crystal	space group	system	theory	remark	result
tetragonal CuGeP2	I-42d	-	r2SCAN	-	lowest Γ-point phonon frequency excluding acoustic modes (imaginary reported as negative) 107.1 cm-1
Cd2HgZnSeS3	Pmm2	-	HSE06	-	density 5.541 g/cm^3; average nearest-neighbor distance ⟨d_NN⟩ 2.467 Å; lattice parameter along the a axis 4.135 Å; b 8.227 Å; unit-cell parameter c 5.866 Å; average distance between Se and its 4 nearest neighbours 2.563 Å
monoclinic As4Mg2Pb3Sn	Pm	-	r2SCAN	-	v_L (polycrystal) 2.975 km s⁻¹; polycrystalline transverse sound velocity 1.657 km s⁻¹; Debye characteristic temperature from elastic data 184.6 K
cubic Ba2FeLaO6	Fm-3m	-	LAK	not the ground state	V/N 15.3 Å3/atom
rhombohedral CrF6Sr	R-3m	-	MACE-MPA-0 (machine-learned potential)	-	lowest Γ-point phonon frequency excluding acoustic modes (imaginary reported as negative) 47.04 cm-1
Ta3WCo2	Fmm2	-0.75% biaxial strain in the (001) plane	HSE06	without LO-TO splitting	highest-frequency Γ mode without LO–TO splitting 368 cm-1
monoclinic ordered Sn0.375Si0.125Ge0.5	Cm	+1.5% uniaxial strain along [001]	AM05	-	density of states N(E) averaged over approximately E_F ± 0.2 eV 0.104 states/eV per atom
monoclinic ordered K0.4Li0.6I	C2/m	+3.6% shear strain between [001] and [010]	MACE-MPA-0+D3(BJ) (machine-learned potential)	-	total energy per atom referenced to zero strain 1.068 meV per atom; shear stress 0.288 GPa